According to r2SCAN+rVV10, the (001) facet of europium(II) chloride (EuCl2) (Pnma, No. 62) (top layer Cl, then Eu, Cl and Cl, from the bulk band edges) has an ionization potential (IP) of 2.91 eV.

At the r2SCAN meta-GGA level, a neutral As vacancy in CuPt-ordered GaAlAs2 (R3m) (site 3a at 0 0 0.62, As-rich) shows a formation energy E_f of 4.11 eV.

At the PBE0 level, the Ti_Hf-N_i complex in baddeleyite-type hafnium oxide (remark: Ti_Hf–N_i can rearrange into a lower defect; N_i can rearrange into a lower defect) shows a pair binding energy (> 0 is attractive) for (Ti_Hf–N_i)^{3+} formed from Ti_Hf^{0} + N_i^{3+} of 1.10 eV, a pair binding energy (> 0 is attractive) for (Ti_Hf–N_i)^{2+} formed from Ti_Hf^{0} + N_i^{2+} of 0.54 eV, a pair binding energy (> 0 is attractive) for (Ti_Hf–N_i)^{+} formed from Ti_Hf^{0} + N_i^{+} of 0.64 eV and a pair binding energy (> 0 is attractive) for (Ti_Hf–N_i)^{-} formed from Ti_Hf^{0} + N_i^{-} of 0.39 eV.

According to r2SCAN with HSE06 band edges, a V_Bi center in BaBi2O6 (P-31m, No. 162) (in equilibrium with the competing phases the host would decompose into) has a defect formation energy ΔHD,q (q = +3, EF = EV) of -1.14 eV, a defect formation energy ΔHD,q (q = +2, EF = EV) of -0.15 eV, a defect formation energy ΔHD,q (q = +1, EF = EV) of 1.45 eV and a defect formation energy ΔHD,q (q = 0, EF = EV) of 3.38 eV.

At the r2SCAN meta-GGA level, a neutral V_O center in LaTa3O9 (Pnma, No. 62) (8d site (0.03, 0.03, 0.16), O-rich conditions) shows a formation energy before relaxation of 6.22 eV and a net moment change of 0.0 μ_B.

At the r2SCAN meta-GGA level, the (100) Ce2Mo2C3 surface (C2/m, No. 12) (top layer a half layer of C, then Ce) shows a specific surface energy of 2.09 J m⁻².

According to r2SCAN meta-GGA, the (001) YRuB2 surface (Pnma, No. 62) (top layer Ru, then Y) has a specific surface energy of 2.48 J m⁻².

At the r2SCAN with HSE06 band edges level, P on Se's site in GeIrSe (P21) (site 2a at 0.34 0.26 0.94) shows a (0/-) level relative to the valence band maximum of 0.01 eV and a (0/-) level's depth below the conduction band minimum of 1.34 eV.